Calculated properties

Crystal	Space group	Method	Result
monoclinic LaY3Pd4	Pm	r2SCAN	optical dielectric constant (real part, 633 nm) -1.9; optical dielectric constant (imaginary part, 633 nm) 16
tetragonal CsKCdF4	I4mm	r2SCAN	formation energy per atom -2.75 eV/atom
rhombohedral Y3ScRh8	R3m	r2SCAN	formation energy per atom -0.76 eV/atom
Sr2BiScO6	P21/c	r2SCAN	stiffness coefficient c44 84.9 GPa; stiffness coefficient c55 77.2 GPa; stiffness coefficient c66 78.8 GPa; stiffness coefficient c15 1.5 GPa; stiffness coefficient c25 0.7 GPa; stiffness coefficient c35 -0.7 GPa